DFT results

With r²SCAN+rVV10, we obtain for orthorhombic Ge2S3Sn (space group Pnma) a net moment of 0.00 μB/atom.
Calculations on Ti5Pt2B8 (space group Immm) with r2SCAN yield a net moment of 0.00 μB/atom.
Calculations on monoclinic ordered SnSe0.75S0.25 (space group Pm) with r²SCAN+rVV10 yield a net moment of 0.00 μB/atom.
With r2SCAN, we obtain for monoclinic C12Hf23MgN12 (space group Pm) a net moment of 0.00 μB/atom.
Calculations on orthorhombic Mg2NiO4 (space group Cmmm) with HSE06 yield a net moment of 0.00 μB/atom.
With r2SCAN, we obtain for tetragonal Li2O5Sc2Sr3Te2 (space group I4/mmm) a net moment of 0.00 μB/atom.
With r2SCAN, we obtain for monoclinic Br4I2Na3Y (space group P2_1/c) a net moment of 0.00 μB/atom.
Calculations on triclinic Au3F48IrP8Sb4 (space group P-1) with HSE06+D3 yield a net moment of 0.00 μB/atom.
With r2SCAN, we obtain for Hf2TiO6 (space group Cc) a net moment of 0.00 μB/atom.
Calculations on orthorhombic Si2ThY (space group Pmma) with r2SCAN yield a net moment of 0.00 μB/atom.
With r²SCAN+rVV10, we obtain for Th2HfSe6 (space group P-31m) a net moment of 0.00 μB/atom.
Calculations on rhombohedral In9OSn7Te15 (space group R3m) with r²SCAN+rVV10 yield a net moment of 0.00 μB/atom.